compound & case & functional & remark & lowest of the three local vibrational mode (LVM) frequencies of He in the frozen host [cm⁻¹] & vibrational wavenumber of He in the frozen host (intermediate of three modes) [cm⁻¹] & He vib. freq. (highest of 3, fixed host) [cm⁻¹] \\
\hline
additional He atom in a-TaN & in one cell, at the most stable site, with nearby atoms N 2.16, N 2.30, N 2.33, N 2.41, Ta 2.49, Ta 2.65, Ta 2.97, Ta 3.01, Ta 3.06, Ta 3.09 Å away & DFT (r2SCAN) & a learned potential made the glass & 244 & 429 & 617 \\